ordered Ti0.5Zr0.5N (No. 123), neutral missing Ti atom (VTi), periodic cell with 32 atoms | LDA | electronic DOS in a window of about ±0.4 eV centered on the Fermi energy: 0.408 states/eV per atom
Cu2InGaO4 (P-3m1) | LDA | CBM effective mass: 0.45 m_0
thortveitite-type magnesium pyroarsenate, neutral H interstitial (H_i), periodic cell with 33 atoms | LDA (remark: doubtful) | calculated largest energy gap near the Fermi level: 1.644 eV
CeFeNiSi (No. 63) | PBE | net magnetic moment μ: 0.11 μB/atom